First-principles data

When the gas-phase dissociation nHexNH2 → NH2CH2CH2CH2CH2 + C2H5 (parent molecule: hexylamine) is calculated with ωB97M-V//ωB97X-D3(BJ) (remark: not checked against measurements), the dissociation energy at 0 K is 3.73 eV. When the C54-TiSi$_{2}$(111) slab with one B atom substituted at the Ti site 4.7 Å below its Si-terminated surface (lattice parameters a < b < c, B moves off the lattice site on relaxation) is calculated with rev-vdW-DF2 (remark: this method missed its lab check on pure metals; the clean surface is partly reconstructed; metastable, as the impurity lies lower away from the site), the ΔE$_{sub}$ (B from BH$_{3}$(g) − 3/2 H$_{2}$(g), Ti to Ti(s)) is 3.68 eV. We ran r2SCAN on a silicon vacancy defect paired with an interstitial hydrogen atom in low quartz (SiO$_{2}$) (charge +1, C1 symmetry, local vibrational mode: the 2nd highest of 3 found about its light atoms, mainly a stretch of O-O) (remark: its lab check passed, but had no case like this; further local modes may be missing; may depend on the cell's size and k-points) and found that its change in harmonic vibrational frequency upon ¹⁸O labeling of the ¹⁶O atom of the defect is -46.2 cm-1 and its harmonic ¹⁶O → ¹⁸O isotope shift for an O atom 1.21 Å from the defect O atom is -46.0 cm-1. We ran rev-vdW-DF2 on an ordered monolayer of the thiol C4H10S (R-SH → RS* + ½ H2, R = butyl) on clean Mo(110) single-crystal surface (molecules packed at 3.58 per nm², 1 to a cell) (remark: this kind of calculation missed its lab check) and found that its monolayer thickness (top atom of the uncoated surface to top atom of the molecules, excluding H) is 5.3 Å. When an O dangling bond (backed by one Si) near the interface of SiO2 on Si0.75Ge0.25(001) strained to Si (5.3 Å into the amorphous SiO2 from interface 1, total charge 0, reaction: O-H + H′2 → O-H′ + HH′) is calculated with RPBE (remark: one path at one site in one model; the reactants have a lower arrangement; the same calculation in HSE06 missed its lab check), the activation energy of the forward reaction is 2.60 eV. We ran r2SCAN-D4//ωB97X-D3(BJ) on the gas-phase dissociative ionization e⁻ + Ru(allyl)(CO)2 → Ru(CO)2 + allyl⁺ + 2 e⁻ (remark: not checked against measurements) and found that its 0 K thermochemical limit for the reaction is 11.33 eV. When an O atom (bonded to 2 Si at 1.70 to 1.71 Å and 1 Zr at 2.36 Å; 1.4 Å into the amorphous SiO2 from the interface) in a stack of a-ZrO$_{2}$/a-SiO$_{2}$ stack is calculated with HSE06 (remark: one small model of the interface), the IAO-derived net atomic charge q(O) in the ground state is -0.89 e. When the initial uptake of tetrakis(dimethylamido)zirconium with no inhibitor on TiN(111) bearing a full monolayer of O on the next N sites, one third of them capped with H, vs. amorphous SiO$_{2}$ at 4.1 OH/nm² (precursor partial pressure 10 Pa) is calculated with transition-state theory on optB88-vdW//r2SCAN+rVV10 (no better than guessing on published processes) (remark: r2SCAN+rVV10 missed its lab check on sticking probabilities; first steps on ideal surfaces, not a film's selectivity; one patch of a glass that a learned potential made; the slab has a lower form; this approach missed its lab check on selectivity; uptake on SiO2 may be too high; uptake on oxidised TiN is rough), the log10 of the uptake rate on oxidised TiN over that on SiO$_{2}$ at 150 °C is 0.0, the log10 of the uptake rate on oxidised TiN over that on SiO$_{2}$ at 250 °C is 0.0 and the log10 of the uptake rate on oxidised TiN over that on SiO$_{2}$ at 350 °C is 0.0. When an interstitial boron atom in cubic diamond (C) (in the lowest-lying minimum on its diffusion path) is calculated with HSE06 (remark: the same calculation in r2SCAN missed its lab check), the lowest of the three principal elastic dipole components, charge -1, Fermi level pinned to the VBM (positive = lattice dilation) is 21.2 eV, the intermediate principal value of the elastic dipole tensor (positive = expansive) for charge state -1, Fermi level at the VBM is 21.9 eV and the largest principal value of the elastic dipole tensor in charge state -1 with the Fermi level at the VBM (positive for lattice expansion) is 65.8 eV. We ran r2SCAN+rVV10 on r2SCAN geometries on an additional Mo atom in phosphosilicate glass (PSG) containing one P atom for every eight Si atoms (in charge state +1, mean value across supercells) (remark: not checked against measurements; the glass is a bond-switching model; an electronic state is unsure; a lower path may be missing) and found that its ΔE‡ for 10 Å migration from the lowest-energy site is 2.19 eV. When interstitial H near the interface of amorphous HfO2 on amorphous In2O3 (5.4 Å into the amorphous HfO2 from interface 2, bonded to 1 O at charge +1, bonded to 2 Hf at charge -1) is calculated with HISS (remark: one site in one model; the same calculation in HSE06 missed its lab check), the effective electron correlation energy, U_eff, of the defect in charge state 0 is -4.73 eV. We ran r2SCAN on the noncentrosymmetric orthorhombic Pca2₁ polymorph of ZrO$_{2}$ ((111)-oriented film under -3% epitaxial (biaxial) strain, coherent polarization switching through the tetragonal phase) (remark: not checked against measurements; the tetragonal structure is distorted) and found that its ferroelectric switching barrier is 18.8 meV per formula unit and its spontaneous polarization P$_{s}$ (half the switched charge along c) is 57.9 μC/cm2.